Computed values

In4AlN3Sb2 (R3m) by PW91 → computed bandgap energy 0.00 eV
In4GaAlAs6 (Cm), at 2 GPa by PBEsol+D3(BJ) (remark: doubtful: the gap is so narrow that the bands may be crossed or inverted) → computed bandgap energy 0.11 eV